First-principles data

a 2-atom Co cluster on bare hexagonal La2O3(0001), lowest flat-lying form | r2SCAN+rVV10 | shortest Co-Co distance in the cluster: 2.25 Å | shortest distance to a surface O atom: 1.85 Å | net atomic charge summed over the cluster, Bader method: 0.08 e | cluster-projected net spin moment, Hirshfeld scheme: 4.1 μ_B | cluster adhesion energy referenced to the unrelaxed gas-phase cluster in its supported shape (positive means bound): 2.89 eV
Co3 supported on Si(100)-2×1 saturated with OH and H (one of each per dimer, all OH on the same side of the row), lowest form found, including any reaction with the surface | r2SCAN+rVV10 (remark: may include a change of the surface itself; an atom lies within the surface; the lowest form lies wholly beneath the top layer; it reacts with the surface, and a lower structure may well be missing) | shortest Co-Co distance in the cluster: 2.40 Å | shortest distance to a surface Si atom: 2.27 Å | net atomic charge summed over the cluster, Bader method: -0.48 e | cluster-projected net spin moment, Hirshfeld scheme: 2.9 μ_B | cluster adhesion energy referenced to the unrelaxed gas-phase cluster in its supported shape (positive means bound): 7.97 eV